With r2SCAN, we obtain for diffusion of O-site N via O vacancies in low quartz (silicon dioxide) (path: the lowest for long-range travel along one line, charge -1) (remark: a rival form or path lies close; not checked against measurements) a lowest principal value of the elastic dipole difference, saddle point minus orientation-averaged ground state (positive = expansive) of -14.0 eV, an intermediate principal component of the activation elastic dipole, saddle point minus orientation-averaged ground state (positive if it expands the crystal) of 3.0 eV and a ΔP$_{max}$, largest principal elastic dipole of the transition state after subtracting the orientation-averaged ground-state dipole (positive for dilatation of the crystal) of 7.4 eV. Calculations on gaseous BHI (name: hydridoiodoboron) with CCSD(T)//ωB97X-D3(BJ) (remark: not checked against measurements) yield a vertical ionization energy of 8.14 eV, a vertical electron affinity (VEA) of 0.51 eV, an adiabatic electron affinity E$_{ea}$ of 1.21 eV and an E(neutral) − E(anion) at the anion's equilibrium geometry of 1.89 eV. Calculations on anatase TiO2 with 4 F for O and 1 Ti vacancy in 8 formula units (lowest arrangement found, stress-free) with PBEsol (remark: the same calculation in r2SCAN+rVV10 missed its lab check; these methods wrongly put other TiO2 phases below rutile) yield a relative phase energy E − E(rutile) of -8.5 meV per formula unit. With HSE06 on r²SCAN geometries, we obtain for the inversion domain boundary of the type IDB* on (10-10) in gallium(III) arsenide (P6$_{3}$mc) (periodic images 31 Å apart) (remark: not checked against measurements; a shift away from the gap comes only from the repetition) a computed bandgap narrowing of -0.036 eV, a valence band maximum relative to that of the perfect crystal of -0.011 eV and a conduction band offset relative to the perfect crystal (positive upward) of 0.024 eV.